Simulation summary

* pristine ruthenium (0001) substrate, C atom (bonded to 3 H and C; one of 2 alike) of intact adsorbed 3-hexyne, surface coverage 0.99 nm⁻²: RPBE ΔSCF on r²SCAN+rVV10 geometries (remark: not checked against measurements) core-level C 1s binding-energy shift (relative to C bonded to 3 H and C in gaseous hexyne, after adding the adsorbate-free surface's work function) -1.24 eV
* clean Si(100)-p(2×2) with buckled dimers, C atom (bonded to H, N and C, and to Si of the surface; one of 2 alike) of intact adsorbed pyrrole, surface coverage 0.85 nm⁻²: HSE06 ΔSCF on r²SCAN+rVV10 geometries (remark: not checked against measurements) core-level C 1s binding-energy shift (relative to C bonded to H, N and C in gaseous pyrrole) -0.97 eV
* dried amorphous SiO2, with strained, exposed Si and 1.4 free OH per nm², C atom (bonded to 3 H and O) of intact adsorbed Hf(MeCp)2Me(OMe), coverage 0.69 per nm²: PBEsol ΔSCF on r²SCAN+rVV10 geometries (remark: not checked against measurements; one small patch, and a learned potential made the glass; the surface is metastable, as it has a lower form) core-level C 1s binding-energy shift (relative to C bonded to 3 H and O in gaseous Hf(MeCp)2Me(OMe)) 0.13 eV
* (-111)-oriented monoclinic HfO2 after surface hydroxylation (2.3 × 10¹⁴ terminal and 2.3 × 10¹⁴ bridging OH groups/cm²), C atom (bonded to H and 2 C; one of 5 alike) of intact adsorbed PhSH, surface coverage 0.76 nm⁻²: HSE06 ΔSCF on r²SCAN+rVV10 geometries (remark: not checked against measurements) core-level C 1s binding-energy shift (relative to C bonded to H and 2 C in gaseous PhSH, 1.39 and 1.39 Å from its heavy neighbours) -0.61 eV